DFT-r2SCAN run on amorphous form of InGaZnO4, In atom (bonded to 5 O; to 6 O without the defect; 2.37 Å from the defect) at an O vacancy (charge +2; the missing O was bonded to 2 In and 2 Zn; nearest metals Zn at 2.2 Å, In at 2.4 Å, In at 2.4 Å, Ga at 3.0 Å and Zn at 3.5 Å) (remark: not checked against measurements; a learned potential made the glass; includes a lasting rearrangement of the glass; without the cell's charged background, about 0.2 eV higher per unit of positive charge; with the core hole its sign may differ) finished: In 1s BE shift (initial state only) vs. mean In BE of the defect-free film = 0.28 eV, initial-state chemical shift of the In 1s XPS binding energy from the same atom's defect-free value = 0.40 eV